First-principles data

| formula | symmetry | case | theory | remark | b-direction κ_ph at 300 K from the Peierls–Boltzmann equation at the r²SCAN level, with one element assigned a different atomic mass [W/m-K] | phonon thermal conductivity in the c direction at 300 K from the BTE with r2SCAN force constants and one element assigned a different mass [W/m-K] |
|---|---|---|---|---|---|---|
| LaCrO3 | Pnma | temperature: 300, mass of: La, mass: 45.0 | Boltzmann equation in r2SCAN, with La's mass set to 45 | without scattering by spins | 6.18 | 8.52 |